First-principles data

1. SrSb3Se6 [P21/m, #11]: r²SCAN+rVV10 electric field gradient V_zz at Sr -2.93 ×10²¹ V/m², quadrupole asymmetry parameter for strontium 0.09, magnitude of the Sr quadrupole coupling constant 21.6 MHz, max. NQR freq. (Sr) 3.59 MHz
2. ZnMg14CaO16 [P4/mmm, #123]: r2SCAN meta-GGA electric field gradient V_zz at Ca -3.98 ×10²¹ V/m², quadrupole asymmetry parameter for calcium 0.00, magnitude of the Ca quadrupole coupling constant 3.93 MHz, max. NQR freq. (Ca) 0.841 MHz, electric field gradient V_zz at Zn 0.80 ×10²¹ V/m², quadrupole asymmetry parameter for zinc 0.00
3. ScAmB2O6 [R-3, #148]: r2SCAN meta-GGA electric field gradient V_zz at Sc -1.74 ×10²¹ V/m², quadrupole asymmetry parameter for scandium 0.14, magnitude of the Sc quadrupole coupling constant 9.24 MHz, max. NQR freq. (Sc) 1.98 MHz, electric field gradient V_zz at B 2.72 ×10²¹ V/m², quadrupole asymmetry parameter for boron 0.01
4. CsSe2 [C2/c, #15]: r²SCAN+rVV10 electric field gradient V_zz at Cs 2.48 ×10²¹ V/m², quadrupole asymmetry parameter for cesium 0.27, magnitude of the Cs quadrupole coupling constant 0.205 MHz, max. NQR freq. (Cs) 0.044 MHz, electric field gradient V_zz at Se 48.2 ×10²¹ V/m², quadrupole asymmetry parameter for selenium 0.80